At the SCAN+rVV10 level, ScZn2SbS3O3 (P1, no. 1) (remark: doubtful: it includes the strain energy of another functional's geometry) shows a formation energy per atom of -1.48 eV/atom.
At the DFT (PBEsol) level, Rb2Na2STe (P4mm, no. 99) shows a formation energy per atom of -1.01 eV/atom.
According to DFT (r2SCAN), ordered Ge2.5Si1.5C3 (Cm, no. 8) has a formation energy per atom of 0.44 eV/atom.
At the r2SCAN+D3(BJ)-ATM level, CaAl2SiGeO8 (P3) shows a formation energy per atom of -2.97 eV/atom.